Computed values

crystal  case  theory  remark  result
the reaction CH* → C* + H* on Si-terminated NiSi2(111)  -  r2SCAN+rVV10//rev-vdW-DF2  the same calculation in rev-vdW-DF2 missed its lab check  activation barrier from the adsorbed reactant 1.83 eV
O interstitial defect in amorphous Ga<sub>2</sub>O<sub>3</sub>  site that at defect charge 0 hosts a peroxo group, with two O–Ga bonds of 1.95 and 1.97 Å from one O and two of 1.91 and 2.03 Å from the other  HSE06 (relaxed in HSE06)  a learned potential made the glass; not checked against measurements, and a related check on crystals missed; the RPA puts such levels lower in energy; one site in one model  transition level below conduction band (0/-2) 1.62 eV
SiH3(NMe2) on the adsorbate-free Mo(110) surface  coverage 0.89 per nm², reacted: split into SiC2H6N (on Mo) and 3 × H (on Mo), 3 Si-H bonds opened  vdW-DF2  the same calculation in r2SCAN+rVV10 missed its lab check; other products may be lower  reactive adsorption energy from the gas (negative if exothermic) -2.75 eV
H-passivated Si(001)-(2×1) with −1.5% biaxial in-plane strain  reaction H* + H* → H2(g) (recombinative desorption) at neighbouring atoms of two dimers in one row (Si-H and Si-H), A = 2.29 nm² per surface cell  transition-state theory on r2SCAN+rVV10  this method missed its lab check on barriers  log10 of the rate constant of crossing the barrier in s⁻¹ (400 °C) -3.1; log10 of the rate constant of crossing the barrier in s⁻¹ (600 °C) 0.9; log10 of the rate constant of crossing the barrier in s⁻¹ (800 °C) 3.4; log10 of the rate constant of crossing the barrier in s⁻¹ (1000 °C) 5.2
SrTiO<sub>3</sub> (perovskite, 4 f.u.) with 1 Al-for-Ti and 1 Nb-for-Ti substitutions  stress-free P4/m structure, most stable ordering found, pseudocubic frame with a ≤ b ≤ c  PBEsol on r2SCAN+rVV10 geometries  not checked against measurements  mean Born effective charge of Sr along a 2.53 e; mean Born effective charge of Sr along b 2.53 e; mean Born effective charge of Sr along c 2.63 e; mean Born effective charge of Nb along a 8.29 e; mean Born effective charge of Nb along b 8.29 e; mean Born effective charge of Nb along c 6.24 e
Cl at the Σ3 (112)[1-10] symmetric tilt grain boundary in fcc Rh  substituting for Rh, 5.65 solute atoms per nm²  r2SCAN  -  shortest Cl-Rh distance 2.39 Å; shortest Cl-Cl distance 2.69 Å; Bader charge of the Cl solute -0.40 e; expansion normal to the boundary, relative to the clean one 0.18 Å
gas-phase dissociative electron attachment e⁻ + SnMe3Ph → SnMe3 + Ph⁻  -  B2GP-PLYP-D3(BJ)//ωB97X-D3(BJ)  not checked against measurements  thermochemical threshold energy at 0 K 2.44 eV
La+Ta co-substituted ZrO<sub>2</sub> with the tetragonal P42/nmc structure (cation-site fractions: 6.25% La, 6.25% Ta)  unstressed, disorder represented by a single Zr<sub>28</sub>La<sub>2</sub>Ta<sub>2</sub>O<sub>64</sub> quasirandom cell  PBEsol  the same calculation in r2SCAN+rVV10 missed its lab check  energy relative to the polar Pca21 phase 8.0 meV per formula unit
amorphous TiO2 with 4.1 OH per nm²  tricarbonyl(trimethylenemethane)ruthenium adsorbed on a full inhibitor layer of acetic acid (bound by AcOH + OH* → C2H3O2* + H2O; 4.1 per nm²), less one molecule per cell,, 1.46 nm² cell  r2SCAN+rVV10  one patch of a glass that a learned potential made  shortest distance from the molecule's O to the surface's H 2.05 Å; height of the precursor's Ru above the undisturbed layer's top heavy atom 1.1 Å; net Bader charge of the adsorbed molecule 0.00 e
gas-phase dissociative ionization e⁻ + TiCp(NH2) → TiCp + NH2⁺ + 2 e⁻  -  B2GP-PLYP-D3(BJ)//ωB97X-D3(BJ)  not checked against measurements; a ground state's spin is unsure  thermochemical threshold energy at 0 K 15.33 eV
r-TiO<sub>2</sub> (rutile phase)  (101) film strained 25% of the way to the lattice of MoO2, space group P1, the ideal rutile cell's axes, single domain at 0 K and fixed strain  r2SCAN+rVV10 with PBEsol's Born charges and ε∞  this method missed its lab check; its symmetry isn't settled; undoped rutile TiO2 comes out much too soft  permittivity between fields of ±1 MV/cm (normal to the film) 310; polarization induced by 1 MV/cm (normal to the film, in the stiffer sense) 27.27 μC/cm²; energy density stored at 1 MV/cm (normal to the film, in the stiffer sense) 11.55 J/cm³
gas-phase dissociation HfMeF⁻ → HfMe⁻ + F  -  ωB97M-V//ωB97X-D3(BJ)  not checked against measurements  dissociation energy at 0 K 7.34 eV